{"formula": "monoclinic HfO2(001) film with Ti3AlC(001) top and bottom electrodes", "case": "Hf atom (bonded to 6 O at 2.04 to 2.47 Å and 1 H at 2.05 Å; bonded to the added H; 2.9 Å into the monoclinic HfO2(001) from the electrode's outer plane) at interstitial H (1.8 Å into the monoclinic HfO2(001) from the electrode's outer plane) in a stack", "xc": "r²SCAN ΔSCF", "remark": "atoms' shifts narrowly missed their lab check; one small model of the interface; the stack's own moments are left out; a final state screened by an electron from the metal, up to 1 eV under the poorly screened one; the oxide's binding energies are probably too high", "shift in Hf 4f core-electron binding energy (CEBE) on going from HfF4 gas (vacuum-level zero) to the solid (Fermi-level zero) [eV]": -8.57}
{"formula": "monoclinic HfO2(010) between Pt(111) electrodes", "case": "Hf atom (bonded to 7 O at 2.03 to 2.57 Å; bonded to the added O; 2.9 Å into the monoclinic HfO2(010) from the electrode's outer plane) at interstitial O (1.9 Å into the monoclinic HfO2(010) from the electrode's outer plane) in a stack", "xc": "r²SCAN ΔSCF", "remark": "atoms' shifts narrowly missed their lab check; one small model of the interface; the oxide's binding energies are probably too high", "shift in Hf 4f core-electron binding energy (CEBE) on going from HfF4 gas (vacuum-level zero) to the solid (Fermi-level zero) [eV]": -9.38}